Simulation summary

Crystal  Case  Theory  Remark  Result
OH-terminated disordered RuO2 layer on Ru(0001) at 3.8 OH/nm², modelling native ruthenium oxide  reaction O-H* + Mo(NtBu)2(NMe2)2 → O-Mo(NtBu)2(NMe2)* + HNMe2 (Mo(NtBu)2(NMe2)2 = bis(tert-butylimido)bis(dimethylamido)molybdenum), in-plane cell area 1.57 nm²  r2SCAN+rVV10  this method missed its lab check on barriers; a lower path may exist; includes a change of the surface's moments; one patch of a glass that a learned potential made  activation energy from the adsorbed state 0.75 eV
H-covered Ru(0001) (1 ML, fcc sites)  reaction Ru(tmm)(CO)3 → Ru(tmm)(CO)2* + CO* (Ru(tmm)(CO)3 = tricarbonyl(trimethylenemethane)ruthenium), in-plane cell area 1.01 nm²  r2SCAN+rVV10  this method missed its lab check on barriers  activation energy from the adsorbed state 1.35 eV; transition-state energy relative to the separated reactants 0.82 eV
W native oxide, modeled as a-WO3 with 4.1 OH/nm²  reaction O-H* + Ru(chd)(CO)3 → O-Ru(CO)3(chd·H)* (Ru(chd)(CO)3 = tricarbonyl(1,3-cyclohexadiene)ruthenium), in-plane cell area 1.46 nm²  r2SCAN+rVV10  this method missed its lab check on barriers; a higher saddle may lie on the way; one patch of a glass that a learned potential made  activation energy from the adsorbed state 0.71 eV; transition-state energy relative to the separated reactants -0.09 eV
pristine W(110)  reaction [C6H5FN]* + MoCl5 → Cl* + [C6H5FN]MoCl4* at a full inhibitor layer of FC6H4NH2 (bound by FC6H4NH2 → C6H5NF* + ½ H2; 2.7 per nm²), in-plane cell area 1.48 nm²  optB88-vdW//r2SCAN+rVV10  not checked against measurements; from a constrained structure, not a true saddle; the adsorbed precursor is ionized, so this holds only at about one per cell  activation energy from the adsorbed state 1.08 eV
hydroxylated m-ZrO2(-111) slab carrying 4.5 bridging OH per nm²  reaction Ru(acac)2(CO)2 → Ru(acac)2(CO)* + CO (Ru(acac)2(CO)2 = bis(acetylacetonato)dicarbonylruthenium), in-plane cell area 1.33 nm²  HSE06-D3(BJ)//r2SCAN+rVV10  r2SCAN+rVV10 missed its lab check on barriers; crowded by its periodic images; includes a rearrangement of the surface; the adsorbed molecule has a nearly broken bond  activation energy from the adsorbed state 2.66 eV
amorphous TiO2 with 4.1 OH per nm², carrying the product of O-H* + Ru(acac)3 → O-Ru(acac)2* + Hacac  reaction Ru(acac)2* + H2 → RuH(acac)* + Hacac, in-plane cell area 1.46 nm²  rev-vdW-DF2//r2SCAN+rVV10  not checked against measurements; one patch of a glass that a learned potential made; the precursor's own reaction is doubtful; the saddle covers only part of the step  activation energy from the adsorbed state 1.51 eV; transition-state energy relative to the separated reactants 1.42 eV
θ-TaN(0001) with 1 ML NH on the next-layer N sites  reaction N-H* + Hf(NMe2)4 → N-Hf(NMe2)3* + HNMe2 (Hf(NMe2)4 = tetrakis(dimethylamido)hafnium), in-plane cell area 0.89 nm²  rev-vdW-DF2//r2SCAN+rVV10  r2SCAN+rVV10 missed its lab check on barriers; a structure isn't fully relaxed; crowded by its periodic images; its electronic state is in doubt  activation energy from the adsorbed state 0.96 eV
TiN(111), with a full layer of O in the places of the next N, and H on one O in three, carrying the product of O-H* + Mo(MeCp)(CO)2(NO) → O-Mo(CO)2(NO)* + MeCpH  reaction Mo(CO)2(NO)* + H2 → Mo(CO)(NO)(H2)* + CO, in-plane cell area 0.93 nm²  optB88-vdW//r2SCAN+rVV10  not checked against measurements; a higher saddle may lie on the way  activation energy from the adsorbed state 1.59 eV; transition-state energy relative to the separated reactants 1.46 eV
pristine Mo(110)  reaction C2H5* + H2 → C2H6 + H* at a full inhibitor layer of iodoethane (bound by EtI → C2H5* + I*; 2.6 per nm²), in-plane cell area 1.54 nm²  rev-vdW-DF2//r2SCAN+rVV10  r2SCAN+rVV10 missed its lab check on layers' densities and losses; a lower path may exist; the saddle may be that of another motion  activation energy from the adsorbed state 0.54 eV; transition-state energy relative to the separated reactants 0.48 eV; maximum barrier from a local minimum on the reaction path 1.33 eV
AlN(0001) with three NH2 and one NH3 per four surface Al atoms  reaction N-H* + Si(nPr)(OMe)3 → N-Si(nPr)(OMe)2* + MeOH (Si(nPr)(OMe)3 = trimethoxy(propyl)silane), in-plane cell area 1.00 nm²  optB88-vdW//r2SCAN+rVV10  r2SCAN+rVV10 missed its lab check on barriers; a higher saddle may lie on the way; an unconfirmed saddle; the polar slab has an unscreened field  activation energy from the adsorbed state 2.07 eV; transition-state energy relative to the separated reactants 1.07 eV
methylated amorphous SiO2 (a model of SiOCH), with 2.8 Si-CH3 and 1.4 OH per nm², carrying the product of O-H* + MoCp2H2 → O-MoH2(C5H5)* + CpH  reaction MoH2(C5H5)* + H2 → MoH3(C5H5)* + H* (with that H on an atom that held the fragment), 1.45 nm² cell  r2SCAN+rVV10  not checked against measurements; one patch of a glass that a learned potential made; the slab may have a lower form  activation energy from the adsorbed state 1.49 eV; transition-state energy relative to the separated reactants 1.19 eV; ΔE_rxn (separated reactants → adsorbed products) 1.08 eV
amorphous Si2N2O surface model with NH2, OH and NH groups at respective areal densities of 1.7, 3.4 and 3.4 nm⁻²  reaction Mo(PhEt)2 → Mo(PhEt)* + PhEt (Mo(PhEt)2 = bis(ethylbenzene)molybdenum), in-plane cell area 1.18 nm²  HSE06-D3(BJ)//r2SCAN+rVV10  r2SCAN+rVV10 missed its lab check on barriers; a lower path may exist; a spin crossing wasn't calculated; a structure isn't fully relaxed; crowded by its periodic images; its edge-sharing tetrahedra may be unusually reactive; one patch of a glass that a learned potential made; the products lie above the transition state; the saddle may be that of another motion; the slab has a lower form  activation energy from the adsorbed state 3.07 eV; transition-state energy relative to the separated reactants 1.99 eV